Simulation summary

compound & space group & case & method & remark & result \\
\hline
Zn₃S₂Te & P3m1, trigonal & - & r²SCAN & - & heat of formation -0.77 eV/atom \\
K₂Na₂SSe & P4mm, tetragonal & - & AK13 & - & direction-averaged optical dielectric constant 2.759; photon energy at which the absorption coefficient reaches 10 μm⁻¹ 6.548 eV; reflectivity R(λ = 589 nm) 6.113 %; optical constant n at 589 nm 1.657; Im(ñ) at 589 nm 0.000; optical constant n at 193 nm 2.327 \\
Li₂SrSnSe₄ & I-42m, tetragonal & - & r²SCAN & - & static ε_r 10.8 \\
Zn₃CdO₂S₂ & C2, monoclinic & - & r²SCAN & - & direction-averaged optical dielectric constant 5.396; directionally averaged long-wavelength refractive index 2.323 \\
HgBe₃S₂Se₂ & Pmm2, orthorhombic & under biaxial strain of -1.6% in the (001) plane & r²SCAN & - & average volume per atom 18.0 A^3/atom \\
L12 Ni3Ge & Pm-3m & - & r2SCAN+rVV10 & - & density of states within about 0.2 eV of the Fermi energy 0.576 states/eV per atom; mean Fermi velocity ⟨v_F⟩ 1.529 10⁵ m/s \\
Mg₂Y₆Ga₃Si & I4mm, tetragonal & - & r²SCAN & - & lowest q = 0 optical phonon frequency ν_opt (minus sign if imaginary) 74.08 cm⁻¹ \\
RbAsCl₃F & P1, triclinic & - & GGA-PBEsol & doubtful & cell length c 7.886 Å \\